{"compound": "Hf at the Σ5 (210)[001] symmetric tilt grain boundary in bcc Mo", "system": "one solute atom per 0.89 nm²", "method": "r2SCAN", "remark": "this method missed its lab check", "minimum segregation energy over all sites, relative to a substitutional site in bulk Mo (negative if bound) [eV]": -0.57}
{"compound": "Mn at the Mo(110)/TiN(111) coincidence interface with N-terminated TiN", "system": "A = 0.98 nm² per solute, coincidence lattice of 14:13 surface meshes, azimuthal rotation 0.8°, TiN strained by 0.2% and -2.7%", "method": "RPBE", "remark": "not checked against measurements; an idealized interface, with no sites tried inside the TiN", "minimum segregation energy over all sites, relative to a substitutional site in bulk Mo (negative if bound) [eV]": -0.16}